We ran r²SCAN with HSE06 band edges on K on Si's site in 3C-SiC [F-43m] (remark: such peaks were too low in GaN) and found that its E$_{em}$ (radiative h⁺ capture, initial charge 0) is 1.31 eV.
When $\mathrm{Ce_{In}}$ in bixbyite indium oxide [No. 206] (on the 24d site with 6 O neighbours at a mean 2.19 Å) is calculated with r²SCAN with HSE06 band edges + a polaron self-interaction correction (remark: such peaks were too low in GaN; not checked against measurements), the E$_{em}$ (radiative h⁺ capture, initial charge 0) is 1.42 eV.
When $\mathrm{La_{Hf}}$ in polar orthorhombic hafnium oxide [No. 29] is calculated with r²SCAN with HSE06 band edges + a polaron self-interaction correction (remark: a charge may not be stable; such peaks were too low in GaN; this method missed its lab check on levels), the E$_{em}$ (radiative e⁻ capture, initial charge 0) is 4.06 eV.
When Ga on Zr's site in ZrO2 [P42/nmc] is calculated with r²SCAN with HSE06 band edges (remark: such peaks were too low in GaN; this method missed its lab check on levels), the E$_{em}$ (radiative e⁻ capture, initial charge 0) is 3.39 eV.
We ran r²SCAN with HSE06 band edges + a polaron self-interaction correction on Zn on In's site in InAl7N8 [Cm] (an ordered alloy) (remark: such peaks were too low in GaN; this method missed its lab check on levels) and found that its E$_{em}$ (radiative e⁻ capture, initial charge 0) is 2.79 eV.
We ran r²SCAN with HSE06 band edges on $\mathrm{Ag_{i}}$ in aluminum arsenide (remark: a lower state may be missing; such peaks were too low in GaN) and found that its E$_{em}$ (radiative h⁺ capture, initial charge 0) is 1.79 eV.
We ran r²SCAN+rVV10 with HSE06 band edges on $\mathrm{Fe_{i}}$ in molybdenite (molybdenum disulfide) [No. 194] (remark: a lower state may be missing; such peaks were too low in GaN) and found that its E$_{em}$ (radiative h⁺ capture, initial charge 0) is 0.68 eV.
We ran r²SCAN with HSE06 band edges on $\mathrm{As_{i}}$ in HZO [No. 4] (an ordered alloy) (remark: a lower state may be missing; such peaks were too low in GaN) and found that its E$_{em}$ (radiative e⁻ capture, initial charge +2) is 1.98 eV.